Computed values

At the AM05 level, ScCoAl5 (P4/mmm) shows an energy of formation of -0.48 eV per atom.
At the DFT-PBEsol level, Li2MgC2O6 (R-3m) shows a hole mass (harmonic mean over directions) of 1.648 m_e.
According to DFT-r2SCAN, ordered CdSe₀.₂₅Te₀.₇₅ (#6) has a calculated smallest direct gap of 0.934 eV.
At the DFT-PBEsol level, In₄Al₄NAs₇ (#160) shows a volume of 23.7 Å³ per atom.
According to DFT-HSE06, GaAg₃ (#187) (remark: doubtful) has a mean Fermi velocity of 9.878 10⁵ m/s.
At the SevenNet-l3i5 (machine-learned potential) level, AgCaAlTe₃ (#1) (remark: doubtful) shows a bulk modulus of 37 GPa.
According to r²SCAN+rVV10, L12 Cu₃Pt has a density of states within about 0.4 eV of the Fermi level of 0.443 states/eV per atom.
According to SOGGA, Zn2SiO4 (P-3m1) has an elastic constant C13 of 99.58 GPa, an elastic constant C33 of 332.4 GPa, an elastic constant C44 of 52.45 GPa, a Poisson's ratio (Hill average) of 0.375, a longitudinal speed of sound in a polycrystal of 6.205 km/s and a transverse speed of sound in a polycrystal of 2.774 km/s.
At the PET-MAD-S 1.6 (machine-learned potential) level, Y₃HfZr₂P₆ (#12) shows a volume of 20.4 Å³ per atom.
At the Stillinger-Weber (force field) level, Cd₄HgS₃Te₂ (#160) shows a lowest optical phonon at the zone centre (negative if imaginary) of 35.27 cm⁻¹.
At the MACE-MPA-0 (machine-learned potential) level, HfGe₃Zr₄N₂ (#69) (remark: doubtful: it relaxed to a cell whose proportions differ from the given one's by over 8%) shows a volume of 17.9 Å³ per atom.
At the DFT-PBEsol level, Sc₂S₂Te (#71) (+4.5% biaxial strain parallel to (100)) shows a volume of 25.8 Å³ per atom.
According to PET-MAD-S 1.6 (machine-learned potential), CaCd₂ZnS₄ (#160) has a lowest optical phonon at the zone centre (negative if imaginary) of 24.13 cm⁻¹.
At the HISS level, HfZrS₂Te₂ (#8) (+2% biaxial strain parallel to (100)) shows a calculated smallest direct gap of 1.233 eV.
According to DFT-PBEsol, ordered Ba₀.₂Ca₀.₈Te (#12) (-1.5% biaxial strain parallel to (001)) has a lattice constant a of 14.84 Å, a lattice constant b of 4.472 Å, a lattice constant c of 11.26 Å, a density of 4.774 g/cm³, a mean distance to the nearest neighbour of 3.140 Å and a shortest distance from Ba to its first shell of neighbours of 3.341 Å.
At the N12 level, HfNiSi (#129) shows a bulk modulus of 188 GPa.
At the DFT-PBEsol level, Sn2O (P-3m1) shows a volume of 18.8 Å³ per atom.
At the DFT-r2SCAN level, Pt₆InGe (#121) shows a volume of 15.8 Å³ per atom.
According to AM05, Au₃Ag₃Sn₂ (#187) has a density of states within about 0.2 eV of the Fermi level of 0.268 states/eV per atom.
At the rMS-RPBEl level, MgTiNi₄ (#216) (lattice parameters set to MgHfNi₄ values) shows a calculated band gap of 0.00 eV.
According to rev-vdW-DF2, TiNbZr₄Zn₆ (#139) has a calculated band gap of 0.00 eV.
At the DFT-HSE06 level, Ca2HfTiSb4 (P2/m) shows an energy of formation of -0.81 eV per atom.
According to DFT-PBEsol, Lu₂AlSn₃O₆ (#12) has a density of 7.691 g/cm³, a mean distance to the nearest neighbour of 2.089 Å, a lattice constant a of 5.575 Å, a lattice constant b of 9.655 Å, a lattice constant c of 6.910 Å and a β of the conventional cell of 105.8 °.
At the LAK level, CoGe2 (Fm-3m) (remark: doubtful: it includes the strain energy of another functional's geometry) shows an energy of formation of 0.16 eV per atom.
At the HISS level, BeZn₂S₃ (#156) (at a pressure of 1 GPa) shows a calculated band gap of 4.40 eV.
At the r²SCAN+SOC level, Cd₃ZnSe₃Te (#6) shows a volume of 28.7 Å³ per atom.
At the DFT-r2SCAN level, CrMn₂Ga (#225) (+1.2% biaxial strain parallel to (001)) (remark: doubtful: the run may have ended in a false, metastable or unconverged electronic or spin state) shows a density of states within about 0.2 eV of the Fermi level of 0.888 states/eV per atom, a mean Fermi velocity of 3.739 10⁵ m/s, a spin polarisation near the Fermi level of -39.80 %, a largest spin moment on one atom of 3.925 μB, an energy relative to the unstrained cell of 0.126 meV/atom and a mean in-plane stress, positive in tension of 0.004 GPa.
At the PET-OMat-S (machine-learned potential) level, Cu2Ni4Sn3Sb3 (R32) shows a transverse speed of sound in a polycrystal of 2.132 km/s and an elastic Debye temperature of 272.2 K.
According to DFT-HSE06, Rh₂Pd₃ (#139) (lattice parameters set to Rh₂Ni₃ values) has a calculated band gap of 0.00 eV.
According to DFT-r2SCAN, RbK4AuAs2 (R-3m) has a static permittivity of 13.0.
According to DFT-PBEsol, BaNiS₃ (#194) has a lowest optical phonon at the zone centre (negative if imaginary) of 30.49 cm⁻¹.
At the AM05 level, Pd3In (Pm-3m) shows a density of states within about 0.2 eV of the Fermi level of 0.799 states/eV per atom and a mean Fermi velocity of 3.559 10⁵ m/s.